Calculated properties

Calculations on the reaction Mo(CO)6 → Mo(CO)5* + CO at a full inhibitor layer of 2,2,6,6-tetramethyl-3,5-heptanedione (enol) (bound by Hthd + OH* → C11H19O2* + H2O; 1.4 per nm²) on amorphous SiO2 film surface with an areal OH density of 4.1/nm² (1.45 nm² cell, gas at 10 Pa) with transition-state theory on optB88-vdW//r²SCAN+rVV10 (remark: not checked against measurements; one patch of a glass that a learned potential made; the reference layer relaxed to a lower form; the separated products may be too high; the slab has a lower form; with estimated vibrations) yield an Arrhenius activation energy of the gaseous product's desorption step, 250 °C of 0.18 eV and a decadic logarithm of the rate constant for release of the gaseous product from the surface in s⁻¹ at 250 °C of 11.8.
With transition-state theory on r²SCAN+rVV10, we obtain for the reaction O-H* + WCl5 → O-WCl4* + HCl on amorphous HfO2 film surface with an areal OH density of 6.7/nm² (1.19 nm² cell, gas at 10 Pa) (remark: not checked against measurements; one patch of a glass that a learned potential made; other bonds change too; with estimated vibrations) an Arrhenius activation energy of the gaseous product's desorption step, 250 °C of 0.40 eV, a log10(A_des / s⁻¹) for the gaseous product at 250 °C of 16.9 and a decadic logarithm of the rate constant for release of the gaseous product from the surface in s⁻¹ at 250 °C of 13.0.